AgAlSSe [Pm] was studied in r2SCAN+D3(BJ), where its avg. NN distance at the Ag site (4 neighbors) equals 2.671 Å.

MgAg2SnSe3Te [#8] was studied in r2SCAN, where its avg. NN distance at the Ag site (4 neighbors) equals 2.682 Å.

AgCd2InSe4 [Cm] was studied in r2SCAN, where its avg. NN distance at the Ag site (4 neighbors) equals 2.647 Å.

Ag2CdGeS3Se [#8] was studied in HSE06, where its avg. NN distance at the Ag site (4 neighbors) equals 2.585 Å.

Within HSE06, AgCdAlS3 [#8] is found to have an avg. NN distance at the Ag site (4 neighbors) of 2.570 Å.

CrAgSe4 [#10] was studied in r2SCAN, where its avg. NN distance at the Ag site (4 neighbors) equals 2.530 Å.